Simulation summary

phonons alone in r2SCAN, at 300 K gives Sc6Se2S3 (No. 12) a mean free path of electrons at 300 K in r2SCAN, with any correction for spin-orbit coupling of 5.2 nm and a phonon-limited resistivity at 300 K of 58.43 μΩ cm.
phonons alone in r2SCAN, at 300 K gives Sc4TiN5 (I4/mmm) a mean free path of electrons at 300 K in r2SCAN, with any correction for spin-orbit coupling of 10.5 nm and a phonon-limited resistivity at 300 K of 30.69 μΩ cm.
the Boltzmann equation for a metal (on r2SCAN's electron-phonon coupling, with PBEsol's spin-orbit correction) gives Ca2YAu3 intermetallic (No. 65) a mean free path of electrons at 300 K in r2SCAN, with any correction for spin-orbit coupling of 7.5 nm, a phonon-limited resistivity at 300 K of 20.79 μΩ cm, a resistivity at 300 K of a square wire 8 nm wide in r2SCAN, with any correction for spin-orbit coupling of 23.7 μΩ cm, a Drude lifetime of the electrons at 300 K in r2SCAN, with any correction for spin-orbit coupling of 10.1 fs, a ratio of the highest to the lowest resistivity by direction in r2SCAN, with any correction for spin-orbit coupling of 2.13 and a phonon-limited resistivity at 300 K along the best direction in r2SCAN, with any correction for spin-orbit coupling of 15.92 μΩ cm.
phonons alone in r2SCAN, at 300 K predicts that titanium niobium aluminum carbide (Ti3NbAl2C2) (No. 156) has a mean free path of electrons at 300 K in r2SCAN, with any correction for spin-orbit coupling of 11.7 nm and a phonon-limited resistivity at 300 K of 20.29 μΩ cm.
the Boltzmann equation for a metal (on r2SCAN's electron-phonon coupling, with PBEsol's spin-orbit correction) predicts that Ta3W2Mo4 intermetallic (No. 164) has a mean free path of electrons at 300 K in r2SCAN, with any correction for spin-orbit coupling of 18.9 nm, a phonon-limited resistivity at 300 K of 5.73 μΩ cm, a resistivity at 300 K of a square wire 8 nm wide in r2SCAN, with any correction for spin-orbit coupling of 15.4 μΩ cm, a Drude lifetime of the electrons at 300 K in r2SCAN, with any correction for spin-orbit coupling of 22.1 fs, a ratio of the highest to the lowest resistivity by direction in r2SCAN, with any correction for spin-orbit coupling of 1.37 and a phonon-limited resistivity at 300 K along the best direction in r2SCAN, with any correction for spin-orbit coupling of 5.21 μΩ cm.
the Boltzmann equation for a metal (on r2SCAN's electron-phonon coupling, with PBEsol's spin-orbit correction) predicts that tantalum selenide (TaSe) (No. 166) has a mean free path of electrons at 300 K in r2SCAN, with any correction for spin-orbit coupling of 5.4 nm, a phonon-limited resistivity at 300 K in r2SCAN, with any correction for spin-orbit coupling of 201.06 μΩ cm, a resistivity at 300 K of a square wire 8 nm wide in r2SCAN, with any correction for spin-orbit coupling of 186.2 μΩ cm, a Drude lifetime of the electrons at 300 K in r2SCAN, with any correction for spin-orbit coupling of 9.5 fs, a ratio of the highest to the lowest resistivity by direction in r2SCAN, with any correction for spin-orbit coupling of 20.45 and a phonon-limited resistivity at 300 K along the best direction in r2SCAN, with any correction for spin-orbit coupling of 137.32 μΩ cm.
the Boltzmann equation for a metal (on r2SCAN's electron-phonon coupling, with PBEsol's spin-orbit correction) gives PtZn2Ga intermetallic (No. 194) a mean free path of electrons at 300 K in r2SCAN, with any correction for spin-orbit coupling of 10.4 nm, a phonon-limited resistivity at 300 K of 14.33 μΩ cm, a resistivity at 300 K of a square wire 8 nm wide in r2SCAN, with any correction for spin-orbit coupling of 22.8 μΩ cm, a Drude lifetime of the electrons at 300 K in r2SCAN, with any correction for spin-orbit coupling of 9.7 fs, a ratio of the highest to the lowest resistivity by direction in r2SCAN, with any correction for spin-orbit coupling of 3.02 and a phonon-limited resistivity at 300 K along the best direction in r2SCAN, with any correction for spin-orbit coupling of 11.13 μΩ cm.
the Boltzmann equation for a metal (on r2SCAN's electron-phonon coupling, with PBEsol's spin-orbit correction) predicts that In3SbTe2 (No. 71) has a mean free path of electrons at 300 K in r2SCAN, with any correction for spin-orbit coupling of 10.0 nm, a phonon-limited resistivity at 300 K in r2SCAN, with any correction for spin-orbit coupling of 18.29 μΩ cm, a resistivity at 300 K of a square wire 8 nm wide in r2SCAN, with any correction for spin-orbit coupling of 27.3 μΩ cm, a Drude lifetime of the electrons at 300 K in r2SCAN, with any correction for spin-orbit coupling of 8.4 fs, a ratio of the highest to the lowest resistivity by direction in r2SCAN, with any correction for spin-orbit coupling of 1.30 and a phonon-limited resistivity at 300 K along the best direction in r2SCAN, with any correction for spin-orbit coupling of 16.14 μΩ cm.
the Boltzmann equation for a metal (on r2SCAN's electron-phonon coupling, with PBEsol's spin-orbit correction) gives tantalum molybdenum carbide (Ta4MoC4) (No. 87) a mean free path of electrons at 300 K in r2SCAN, with any correction for spin-orbit coupling of 7.2 nm, a phonon-limited resistivity at 300 K of 30.12 μΩ cm, a resistivity at 300 K of a square wire 8 nm wide in r2SCAN, with any correction for spin-orbit coupling of 42.9 μΩ cm, a Drude lifetime of the electrons at 300 K in r2SCAN, with any correction for spin-orbit coupling of 11.2 fs, a ratio of the highest to the lowest resistivity by direction in r2SCAN, with any correction for spin-orbit coupling of 1.53 and a phonon-limited resistivity at 300 K along the best direction in r2SCAN, with any correction for spin-orbit coupling of 26.65 μΩ cm.
the Boltzmann equation for a metal (on r2SCAN's electron-phonon coupling, with PBEsol's spin-orbit correction) gives strontium copper antimonide (Sr3Cu4Sb4) (No. 12) a mean free path of electrons at 300 K in r2SCAN, with any correction for spin-orbit coupling of 14.2 nm, a phonon-limited resistivity at 300 K of 50.59 μΩ cm, a resistivity at 300 K of a square wire 8 nm wide in r2SCAN, with any correction for spin-orbit coupling of 47.5 μΩ cm, a Drude lifetime of the electrons at 300 K in r2SCAN, with any correction for spin-orbit coupling of 25.9 fs, a ratio of the highest to the lowest resistivity by direction in r2SCAN, with any correction for spin-orbit coupling of 12.06 and a phonon-limited resistivity at 300 K along the best direction in r2SCAN, with any correction for spin-orbit coupling of 24.21 μΩ cm.
the Boltzmann equation for a metal (on r2SCAN's electron-phonon coupling, with PBEsol's spin-orbit correction) gives platinum indium arsenide (Pt8In2As) (No. 123) a mean free path of electrons at 300 K in r2SCAN, with any correction for spin-orbit coupling of 10.0 nm, a phonon-limited resistivity at 300 K of 33.39 μΩ cm, a resistivity at 300 K of a square wire 8 nm wide in r2SCAN, with any correction for spin-orbit coupling of 56.3 μΩ cm, a Drude lifetime of the electrons at 300 K in r2SCAN, with any correction for spin-orbit coupling of 19.3 fs, a ratio of the highest to the lowest resistivity by direction in r2SCAN, with any correction for spin-orbit coupling of 2.15 and a phonon-limited resistivity at 300 K along the best direction in r2SCAN, with any correction for spin-orbit coupling of 27.44 μΩ cm.
the Boltzmann equation for a metal (on r2SCAN's electron-phonon coupling, with PBEsol's spin-orbit correction) predicts that tantalum molybdenum carbide (TaMoC) (No. 12) has a mean free path of electrons at 300 K in r2SCAN, with any correction for spin-orbit coupling of 8.4 nm, a phonon-limited resistivity at 300 K of 18.45 μΩ cm, a resistivity at 300 K of a square wire 8 nm wide in r2SCAN, with any correction for spin-orbit coupling of 29.8 μΩ cm, a Drude lifetime of the electrons at 300 K in r2SCAN, with any correction for spin-orbit coupling of 13.4 fs, a ratio of the highest to the lowest resistivity by direction in r2SCAN, with any correction for spin-orbit coupling of 1.59 and a phonon-limited resistivity at 300 K along the best direction in r2SCAN, with any correction for spin-orbit coupling of 14.54 μΩ cm.
phonons alone in r2SCAN, at 300 K predicts that YZr3N4 (Pm-3m) has a mean free path of electrons at 300 K in r2SCAN, with any correction for spin-orbit coupling of 5.4 nm and a phonon-limited resistivity at 300 K of 16.88 μΩ cm.
phonons alone in r2SCAN, at 300 K predicts that Pr2C2H (No. 15) has a mean free path of electrons at 300 K in r2SCAN, with any correction for spin-orbit coupling of 5.8 nm and a phonon-limited resistivity at 300 K in r2SCAN, with any correction for spin-orbit coupling of 72.37 μΩ cm.
the Boltzmann equation for a metal (on r2SCAN's electron-phonon coupling, with PBEsol's spin-orbit correction) predicts that MgAg6Sn intermetallic (No. 123) has a mean free path of electrons at 300 K in r2SCAN, with any correction for spin-orbit coupling of 13.7 nm, a phonon-limited resistivity at 300 K in r2SCAN, with any correction for spin-orbit coupling of 8.54 μΩ cm, a resistivity at 300 K of a square wire 8 nm wide in r2SCAN, with any correction for spin-orbit coupling of 18.3 μΩ cm, a Drude lifetime of the electrons at 300 K of 11.2 fs, a ratio of the highest to the lowest resistivity by direction in r2SCAN, with any correction for spin-orbit coupling of 1.21 and a phonon-limited resistivity at 300 K along the best direction in r2SCAN, with any correction for spin-orbit coupling of 7.56 μΩ cm.
phonons alone in r2SCAN, at 300 K gives Mg5In3 (Fmmm) a mean free path of electrons at 300 K in r2SCAN, with any correction for spin-orbit coupling of 14.5 nm and a phonon-limited resistivity at 300 K in r2SCAN, with any correction for spin-orbit coupling of 7.79 μΩ cm.